DFT results

| crystal | symmetry | functional | remark | ΔH$_f$ [eV per atom] |
|---|---|---|---|---|
| V6N | P-31m | DFT (LDA) | doubtful: it includes the strain energy of another functional's geometry | -0.42 |